First-principles data

Task: estimate the r2SCAN result for an O atom (bonded to 2 Ga and 1 Zn; 3.47 Å from the defect) at an O vacancy (charge 0; the missing O was bonded to 2 In, 1 Ga and 1 Zn; nearest metals Ga at 1.6 Å, In at 1.9 Å, Zn at 2.0 Å, In at 2.3 Å and In at 3.6 Å) in amorphous InGaZnO4 (cooled at 270 K/ps) (remark: such values missed their lab check; a learned potential made the glass).
Answer: quadrupole coupling C_Q of ¹⁷O 5.29 MHz and field-gradient asymmetry η 0.17